DFT results

With DFT-LDA, we obtain for Cs2H2Te (C2/c, monoclinic) (biaxial ε∥ = +2%, (010) plane) (remark: doubtful) a hole effective mass mh* harmonically averaged over directions of 1.883 m_0.